DFT results

We ran PET-OMat-S (machine-learned potential) on Au6NiPd (I4/mmm) (remark: without LO-TO splitting) and found that its maximum zone-center phonon frequency (no LO-TO splitting) is 186 1/cm.
We ran PET-OMat-S (machine-learned potential) on Cu3VZr2 (P4/mmm) and found that its frequency of the lowest Γ-point optical mode (negative values denote imaginary frequencies) is 88.31 1/cm.
We ran r2SCAN0 on MgS4Te2Zn5 (R3) and found that its photon energy at which the absorption coefficient reaches 10 μm⁻¹ is 4.892 eV, its reflectance at 589 nm is 16.06 %, its real refractive index (589 nm) is 2.337, its k at 589 nm is 0.000, its real refractive index (193 nm) is 2.970 and its k at 193 nm is 1.594.
We ran GGA-PBEsol on Sr3Sc2O6 (I4/mmm) (+4.5% shear strain between [100] and [001]) and found that its m_h* (harmonic average over directions) is 1.259 m_0, its energy difference ΔE with respect to the unstrained lattice is 4.471 meV atom⁻¹ and its shear stress component is 2.154 GPa.
When Ge3Mg4Se5Te2 (R3m) (-1% biaxial strain in the (0001) plane) is calculated with mBEEF, the m_h* (harmonic average over directions) is 0.915 m_0.
We ran rSCAN on Bi2Hf3Sc (P-4m2) (remark: doubtful: it includes the strain energy of another functional's geometry) and found that its ΔH_f is -0.13 eV per atom.
We ran r²SCAN on Ge6Si5C5 (Cm) and found that its density of states within about 0.4 eV of the Fermi energy is 0.216 states/eV per atom.
When NaO8ScW2 (P-3m1) is calculated with HSE, the computed VBM–CBM gap is 5.77 eV.